Calculated properties

| Crystal | Functional | Remark | Result |
|---|---|---|---|
| NbN/AlN/GaN stack at −2.4% strain with a 10-ML-thick barrier and In in monolayer 4 of the channel | PBE | planes in order from the GaN | carrier density per unit area 25.3 10¹²/cm²; average barrier height 1.81 eV; smallest out-of-plane buckling of a nitride atomic layer 0.61 Å; depth of the two-dimensional electron system (2DES) 8.13 Å; sub-band separation 1.18 eV |
| TiN/AlN/GaN stack at −1.3% strain with a 10-ML-thick barrier and In in monolayer 2 of the channel | PBE | planes in order from the GaN | carrier density per unit area 23.2 10¹²/cm²; smallest out-of-plane buckling of a nitride atomic layer 0.59 Å; depth of the two-dimensional electron system (2DES) 3.78 Å; sub-band separation 0.950 eV |
| HfN/AlN/GaN heterostructure under −2% strain with a 14-monolayer barrier and In in plane 4 of the channel | DFT-PBEsol | planes in order from the GaN | carrier density per unit area 40.6 10¹²/cm²; average barrier height 1.36 eV; smallest out-of-plane buckling of a nitride atomic layer 0.59 Å; depth of the two-dimensional electron system (2DES) 7.64 Å; sub-band separation 1.08 eV |
| Ti on nitride planes Al·Al·Al·Ga·Al·Al·Al on GaN at −2.15% strain, In in channel plane 2 | PBE | planes in order from the GaN | carrier density per unit area 15.1 10¹²/cm²; average barrier height 1.52 eV; depth of the two-dimensional electron system (2DES) 3.82 Å; sub-band separation 1.01 eV |
| NbC-gated GaN with a 10-monolayer nitride barrier (layer sequence 9×Al, 1×Ga) and In in channel monolayer 3 at strain ε = −2.4% | DFT-PBEsol | planes in order from the GaN | carrier density per unit area 13.3 10¹²/cm²; smallest out-of-plane buckling of a nitride atomic layer 0.60 Å; depth of the two-dimensional electron system (2DES) 5.79 Å |
| TaC-gated AlN/GaN under −2.4% strain with a 12 ML barrier and In incorporated in channel monolayer 3 | LDA | planes in order from the GaN | carrier density per unit area 21.2 10¹²/cm²; average barrier height 2.28 eV; smallest out-of-plane buckling of a nitride atomic layer 0.58 Å; depth of the two-dimensional electron system (2DES) 5.62 Å; sub-band separation 1.21 eV |
| Hf on nitride planes Al·Al·Al·Al·Al·Al·Al·Al·Al·Al·Al·Al·Al·Al on GaN at −0.6% strain, In in channel plane 2 | LDA | planes in order from the GaN | carrier density per unit area 52.4 10¹²/cm²; smallest out-of-plane buckling of a nitride atomic layer 0.54 Å; depth of the two-dimensional electron system (2DES) 3.31 Å; sub-band separation 0.976 eV |
| TiC/AlN/GaN heterostructure under −2% strain with a 14-monolayer barrier and In in plane 2 of the channel | DFT-PBEsol | planes in order from the GaN | carrier density per unit area 20.0 10¹²/cm²; average barrier height 2.30 eV; smallest out-of-plane buckling of a nitride atomic layer 0.59 Å; depth of the two-dimensional electron system (2DES) 3.61 Å; sub-band separation 1.02 eV |